Computed values

Crystal  Case  Method  Remark  Result
the reaction CCHCH2CCCHCHC* → CCH2CHC* + CCHCHC* on Rh(211)  -  harmonic transition-state theory on rev-vdW-DF2  this method missed its lab check on barriers  log10(k_f/s⁻¹) at 200 °C -3.6; log10(k_f/s⁻¹) at 300 °C -0.7; log10(k_f/s⁻¹) at 400 °C 1.4; log10(k_rev/s⁻¹) at 300 °C, per site at unit coverages -1.6
the reaction CH2CH* + O* → CH2C* + OH* on Ir(111)  -  harmonic transition-state theory on rev-vdW-DF2  this method missed its lab check on barriers  lg(k_f/s⁻¹) at 200 °C, site-normalised, unit coverages 1.5; lg(k_f/s⁻¹) at 300 °C, site-normalised, unit coverages 3.6; lg(k_f/s⁻¹) at 400 °C, site-normalised, unit coverages 5.1; log10(k_rev/s⁻¹) at 300 °C, per site at unit coverages 1.7
reaction B2* → 2 B* on Ru/Si-terminated CsCl-type RuSi(110)  -  harmonic transition-state theory on r2SCAN+rVV10//rev-vdW-DF2  the same calculation in rev-vdW-DF2 missed its lab check on barriers  log10(k_f/s⁻¹) at 200 °C 5.6; log10(k_f/s⁻¹) at 300 °C 6.9; log10(k_f/s⁻¹) at 400 °C 7.8; log10(k_rev/s⁻¹) at 300 °C, per site at unit coverages 10.2
Mo(CH2CHCHCH2)2* → Mo(CH2CHCHCH2)* + CH2CHCHCH2* on Mo(110)  -  harmonic transition-state theory on RPBE//rev-vdW-DF2  the barrier may be too low, as DFT didn't follow the whole path; the barrier may be far too high, as the path may not begin at the reactant's lowest pose  log10(k_f/s⁻¹) at 200 °C 3.1; log10(k_f/s⁻¹) at 300 °C 4.8; log10(k_f/s⁻¹) at 400 °C 6.0; log10(k_rev/s⁻¹) at 300 °C, per site at unit coverages 3.4
Al(C2H5)F2(ads) → Al(C2H5)F(ads) + F(ads) on RhAl(110) with mixed Al/Rh termination  -  harmonic transition-state theory on rev-vdW-DF2  this method missed its lab check on barriers  log10(k_f/s⁻¹) at 200 °C 6.7; log10(k_f/s⁻¹) at 300 °C 7.9; log10(k_f/s⁻¹) at 400 °C 8.7; log10(k_rev/s⁻¹) at 300 °C, per site at unit coverages 11.7; log10 γ at 300 °C, γ = reaction probability per gas-surface collision 0.0
loss of hydrogen to the surface, cyclo[CH2CH2CH2CH2CH]* → cyclo[CH2CH2CH2CHCH]* + H*, on Ni-terminated δ-Ni2Si(100) (axes b < a < c)  -  harmonic transition-state theory on rev-vdW-DF2  this method missed its lab check on barriers  log10(k_f/s⁻¹) at 200 °C 13.0; log10(k_f/s⁻¹) at 300 °C 13.1; log10(k_f/s⁻¹) at 400 °C 13.1; log10(k_rev/s⁻¹) at 300 °C, per site at unit coverages 9.1
the reaction CH3C(O)CHC(CH2)O* + O* → CH2C(O)CHC(CH2)O* + OH* on Ru(10-15)  -  harmonic transition-state theory on r2SCAN+rVV10//rev-vdW-DF2  the same calculation in rev-vdW-DF2 missed its lab check on barriers  lg(k_f/s⁻¹) at 200 °C, site-normalised, unit coverages -1.3; lg(k_f/s⁻¹) at 300 °C, site-normalised, unit coverages 1.0; lg(k_f/s⁻¹) at 400 °C, site-normalised, unit coverages 2.6; log10(k_rev/s⁻¹) at 300 °C, per site at unit coverages -1.4
NbI* + H* → Nb* + HI* on an Si-terminated NbSi2(10-12) slab  -  harmonic transition-state theory on RPBE//rev-vdW-DF2  -  lg(k_f/s⁻¹) at 200 °C, site-normalised, unit coverages -12.9; lg(k_f/s⁻¹) at 300 °C, site-normalised, unit coverages -8.1; lg(k_f/s⁻¹) at 400 °C, site-normalised, unit coverages -4.8
CH3OH(ad) → CH2OH(ad) + H(ad) on β-Mo2N(001) (Mo/N-terminated)  -  harmonic transition-state theory on rev-vdW-DF2  this method missed its lab check on barriers  log10(k_f/s⁻¹) at 200 °C 4.7; log10(k_f/s⁻¹) at 300 °C 5.9; log10(k_f/s⁻¹) at 400 °C 6.8; log10 γ at 300 °C, γ = reaction probability per gas-surface collision -2.1
the reaction SiHN(CH3)2* → N(CH3)2* + SiH* on Si-terminated TiSi(210) (axes b < c < a)  -  harmonic transition-state theory on r2SCAN+rVV10//rev-vdW-DF2  the same calculation in rev-vdW-DF2 missed its lab check on barriers  log10(k_f/s⁻¹) at 200 °C 2.9; log10(k_f/s⁻¹) at 300 °C 4.8; log10(k_f/s⁻¹) at 400 °C 6.2; log10(k_rev/s⁻¹) at 300 °C, per site at unit coverages 10.0
the reaction SiBrCl3* → SiBrCl2* + Cl* on Si-terminated C54-TiSi2(111)  -  harmonic transition-state theory on r2SCAN+rVV10//rev-vdW-DF2  the same calculation in rev-vdW-DF2 missed its lab check on barriers  log10(k_f/s⁻¹) at 200 °C 5.2; log10(k_f/s⁻¹) at 300 °C 6.5; log10(k_f/s⁻¹) at 400 °C 7.4; log10(k_rev/s⁻¹) at 300 °C, per site at unit coverages 0.5; log10 γ at 300 °C, γ = reaction probability per gas-surface collision -6.8
scission of chemisorbed Co(PF2) into adsorbed Co and adsorbed PF2 on Al/Co-terminated CoAl(110)  -  harmonic transition-state theory on RPBE//rev-vdW-DF2  -  log10(k_f/s⁻¹) at 200 °C 11.8; log10(k_f/s⁻¹) at 300 °C 11.9; log10(k_f/s⁻¹) at 400 °C 12.0
the reaction Al(CH3CH(CH2)CH3)2(acac)* → Al(CH3CH(CH2)CH3)2* + acac* on Al-terminated RuAl(100)  acac: acetylacetonate  harmonic transition-state theory on rev-vdW-DF2  this method missed its lab check on barriers; a lower path, on which other bonds change too, may exist; a much lower path may exist; no saddle, and the path may rise further  log10(k_f/s⁻¹) at 200 °C -11.6; log10(k_f/s⁻¹) at 300 °C -7.0; log10(k_f/s⁻¹) at 400 °C -3.8; log10(k_rev/s⁻¹) at 300 °C, per site at unit coverages 5.3; log10 γ at 300 °C, γ = reaction probability per gas-surface collision -2.6
reaction Ti(N(CH3)2)2(C2H5)Cl* → Ti(N(CH3)2)2(C2H4)Cl* + H* on Al-terminated Al3Ti(110)  -  harmonic transition-state theory on optB88-vdW//rev-vdW-DF2  the same calculation in rev-vdW-DF2 missed its lab check on barriers; further bonds break past the saddle  log10(k_f/s⁻¹) at 200 °C 8.2; log10(k_f/s⁻¹) at 300 °C 8.9; log10(k_f/s⁻¹) at 400 °C 9.5; log10(k_rev/s⁻¹) at 300 °C, per site at unit coverages 11.9
splitting of chemisorbed CH3C(O)CHC(C)O into adsorbed CH3C(O)CHCC and an oxygen adatom on Si-terminated CoSi2(111)  -  harmonic transition-state theory on r2SCAN+rVV10//rev-vdW-DF2  the same calculation in rev-vdW-DF2 missed its lab check on barriers; the surface itself rearranges  log10(k_f/s⁻¹) at 200 °C 4.2; log10(k_f/s⁻¹) at 300 °C 5.7; log10(k_f/s⁻¹) at 400 °C 6.8; log10(k_rev/s⁻¹) at 300 °C, per site at unit coverages 8.0
chain-C6(ad) → CCCC(ad) + C2(ad) on the Si termination of Mo3Si(110)  chain-C6: a chain of bare carbon atoms  harmonic transition-state theory on RPBE//rev-vdW-DF2  -  log10(k_f/s⁻¹) at 200 °C 2.9; log10(k_f/s⁻¹) at 300 °C 4.8; log10(k_f/s⁻¹) at 400 °C 6.1; log10(k_rev/s⁻¹) at 300 °C, per site at unit coverages 4.7
SiF2CH3(ads) → SiFCH3(ads) + F(ads) on NiSi(111) with mixed Ni/Si termination  -  harmonic transition-state theory on r2SCAN+rVV10//rev-vdW-DF2  the same calculation in rev-vdW-DF2 missed its lab check on barriers  log10(k_f/s⁻¹) at 200 °C 6.2; log10(k_f/s⁻¹) at 300 °C 7.3; log10(k_f/s⁻¹) at 400 °C 8.0; log10(k_rev/s⁻¹) at 300 °C, per site at unit coverages 3.9
the reaction PH* → H* + P* on Si-terminated PtSi(011) (axes b < a < c)  -  harmonic transition-state theory on optB88-vdW//rev-vdW-DF2  the same calculation in rev-vdW-DF2 missed its lab check on barriers  log10(k_f/s⁻¹) at 200 °C 7.0; log10(k_f/s⁻¹) at 300 °C 8.0; log10(k_f/s⁻¹) at 400 °C 8.8; log10(k_rev/s⁻¹) at 300 °C, per site at unit coverages 6.1
reaction Ta((CH3)3CN)(N(CH3)2)* → Ta((CH3)3CN)* + N(CH3)2* on Si-terminated TaSi2(10-12)  -  harmonic transition-state theory on optB88-vdW//rev-vdW-DF2  the same calculation in rev-vdW-DF2 missed its lab check on barriers; the barrier may be too low, as DFT didn't follow the whole path  log10(k_f/s⁻¹) at 200 °C -0.7; log10(k_f/s⁻¹) at 300 °C 1.6; log10(k_f/s⁻¹) at 400 °C 3.1; log10(k_rev/s⁻¹) at 300 °C, per site at unit coverages 7.0
decomposition of adsorbed Al(CH3CH(CH3)O)I2 to adsorbed AlI2 and CH3CH(CH3)O fragments on the Al-terminated (110) surface of γ-TiAl  -  harmonic transition-state theory on RPBE//rev-vdW-DF2  -  log10(k_f/s⁻¹) at 200 °C 4.9; log10(k_f/s⁻¹) at 300 °C 6.4; log10(k_f/s⁻¹) at 400 °C 7.4; log10(k_rev/s⁻¹) at 300 °C, per site at unit coverages 7.7; log10 γ at 300 °C, γ = reaction probability per gas-surface collision -0.2
the reaction Ti(NH)I3* → Ti(HI)NI2* on N/Ti-terminated TiN(100)  -  harmonic transition-state theory on RPBE//rev-vdW-DF2  -  log10(k_f/s⁻¹) at 200 °C -11.7; log10(k_f/s⁻¹) at 300 °C -7.3; log10(k_f/s⁻¹) at 400 °C -4.2
the reaction CH3N(CH2)CHCN(CH3)CH3* → CH3N(CH)CHCN(CH3)CH3* + H* on Co(0001)  -  harmonic transition-state theory on RPBE//rev-vdW-DF2  -  log10(k_f/s⁻¹) at 200 °C 8.0; log10(k_f/s⁻¹) at 300 °C 8.8; log10(k_f/s⁻¹) at 400 °C 9.5; log10(k_rev/s⁻¹) at 300 °C, per site at unit coverages 7.8
splitting of chemisorbed CHC into adsorbed C2 and a hydrogen adatom on Al-terminated Al3Ta(110)  -  harmonic transition-state theory on RPBE//rev-vdW-DF2  -  log10(k_f/s⁻¹) at 200 °C 3.5; log10(k_f/s⁻¹) at 300 °C 5.2; log10(k_f/s⁻¹) at 400 °C 6.5; log10(k_rev/s⁻¹) at 300 °C, per site at unit coverages 11.1
CH3CCH* → CH3CC* + H* step on the Si-terminated IrSi(011) slab (axes b < a < c)  -  harmonic transition-state theory on RPBE//rev-vdW-DF2  -  log10(k_f/s⁻¹) at 200 °C 0.7; log10(k_f/s⁻¹) at 300 °C 2.9; log10(k_f/s⁻¹) at 400 °C 4.4; log10(k_rev/s⁻¹) at 300 °C, per site at unit coverages 6.3; log10 γ at 300 °C, γ = reaction probability per gas-surface collision -4.2